- MoSe₂, 2D sheet: PBE+D3(BJ) computed Eg 1.54 eV
- orthorhombic In₃AlAs₄ in #38: PBE+D3(BJ) computed Eg 0.00 eV